Computed values

* amorphous Al2O3 bearing 7.2 OH groups per square nanometer, surface Al atom (bonded to 4 O, and to C of the adsorbate; 1.5 Å below the adsorbate-free surface's top heavy atom) beside reacted InMe3 (split into C2H6In (on O) and CH3 (on Al)), θ = 0.90 nm⁻²: r2SCAN+rVV10 (remark: one small patch, and a learned potential made the glass; the surface is metastable, as it has a lower form; other products may be lower) shortest bond length Al-O 1.88 Å, longest bond length Al-O 1.98 Å, bond length Al-C (to the adsorbate) 1.97 Å